Simulation summary

| Formula | Space group | Theory | Mean atomic volume [A^3/atom] |
|---|---|---|---|
| Hf-Ta-In-Al compound HfTaInAl | P4mm | PET-OMat-S (machine-learned potential) | 19.2 |